First-principles data

compound	space group	method	inverse screening length [Å⁻¹]
orthorhombic ZnBeO2	Pna2_1, no. 33	a fit to the RPA's screening (on r2SCAN's bands)	1.48
NaLiBe3O4	I4/m	a fit to the RPA's screening (on r2SCAN's bands)	1.45
tetragonal RbHgI3	P4/mmm, no. 123	a fit to the RPA's screening (on r2SCAN's bands)	1.13
rhombohedral Cd3ZnO4	R32, no. 155	a fit to the RPA's screening (on r2SCAN's bands)	1.19
orthorhombic La2SiO4Te	Pbcm, no. 57	a fit to the RPA's screening (on r2SCAN's bands)	1.33
monoclinic Cu2HgZn5Al2Te10	C2, no. 5	a fit to the RPA's screening (on r2SCAN's bands)	1.16
cubic Mg13Ti3O14	Pm-3m, no. 221	a fit to the RPA's screening (on r2SCAN's bands)	1.35
trigonal Ba2SrMgSi2O8	P-3m1, no. 164	a fit to the RPA's screening (on r2SCAN's bands)	1.41
SnS	Pca21	a fit to the RPA's screening (on r2SCAN's bands)	1.19
monoclinic LiBaSrMg2AlN4	P2_1/m, no. 11	a fit to the RPA's screening (on r2SCAN's bands)	1.30
Ba2CdAs2	Cmc21	a fit to the RPA's screening (on r2SCAN's bands)	1.16
Na2CS3	C2/c	a fit to the RPA's screening (on r2SCAN's bands)	1.20